First-principles data

An In atom (bonded to 5 O and 1 H; to 5 O without the defect; 1.88 Å from the defect) at an O vacancy holding one H (charge -1; as H on metal; the missing O was bonded to 3 In; nearest metals In at 1.9 Å, In at 2.0 Å, In at 2.2 Å, Zn at 3.0 Å and In at 3.1 Å) in amorphous form of InGaZnO₄ was studied in HSE06 on r2SCAN geometries (remark: such values missed their lab check, which had only other elements; a learned potential made the glass; it may ionize in a larger cell; metals trap two of the electrons, and in HSE06 such forms are almost never as stable as charge +1), where its C_Q(¹¹⁵In) equals 167 MHz.